DFT results

r2SCAN+rVV10 gives ordered Rb0.5Na2.5P [Immm] an E_form of -0.40 eV per atom.